Calculated properties

1. GdLuCu2Se4 (P2/m, No. 10): r2SCAN+rVV10 largest atomic moment 6.97 μB, magnetisation 0.00 T, lead of parallel spins over the best other order -1 meV per magnetic atom
2. Ru2SiP (Pmc21, No. 26): r²SCAN net magnetic moment 0.00 μB per atom